| Crystal | Space group | Case | Functional | Remark | Result |
|---|---|---|---|---|---|
| Sc<sub>3</sub>CoAg<sub>2</sub> | Cmmm, #65 | +2.4% biaxial strain in (001), no Poisson relaxation | DFT (PBEsol) | - | average DOS within approximately ±0.4 eV of the Fermi level 0.814 states/eV per atom; total energy per atom referenced to zero strain 13.10 meV atom⁻¹; direction-averaged in-plane stress σ<sub>ip</sub> (positive for tension) 4.825 GPa |
| SrTiNiAs<sub>2</sub> | I-4m2, #119 | - | BEEF-vdW | - | average DOS within approximately ±0.4 eV of the Fermi level 0.418 states/eV per atom |
| Mo2Co4PtGeSi4 | I4mm | - | DFT (r2SCAN) | - | average DOS within approximately ±0.4 eV of the Fermi level 0.525 states/eV per atom; near-E<sub>F</sub> spin polarization 11.93 %; largest atomic spin magnetic moment 0.867 μB |
| ordered Hf<sub>0.75</sub>Zr<sub>0.25</sub>Sb<sub>0.5</sub>As<sub>0.5</sub> | P-3m1, #164 | +3% biaxial strain in (10-10), no Poisson relaxation | DFT (r2SCAN) | doubtful: the average over energy may be far from the value at the Fermi level itself, and can even change the other way | average DOS within approximately ±0.4 eV of the Fermi level 0.301 states/eV per atom |
| Y<sub>2</sub>Mo<sub>2</sub>O<sub>7</sub> | Fd-3m, #227 | uniaxial strain ε = +0.8% along [001] | DFT (r2SCAN) | - | average DOS within approximately ±0.4 eV of the Fermi level 0.222 states/eV per atom; near-E<sub>F</sub> spin polarization 99.97 %; largest atomic spin magnetic moment 1.764 μB; total energy per atom referenced to zero strain 0.540 meV atom⁻¹; uniaxial stress (tension positive) 2.011 GPa |
| TiSn<sub>2</sub>NbSe<sub>3</sub>S<sub>5</sub> | Pm, #6 | - | MS-PBEl | - | average DOS within approximately ±0.4 eV of the Fermi level 0.235 states/eV per atom |
| Pt<sub>5</sub>Al<sub>7</sub> | Amm2, #38 | - | SG4 | - | average DOS within approximately ±0.4 eV of the Fermi level 0.335 states/eV per atom |
| AgGaTe<sub>2</sub> (silver gallium telluride) | Amm2, #38 | - | DFT (PBEsol) | - | average DOS within approximately ±0.4 eV of the Fermi level 0.267 states/eV per atom |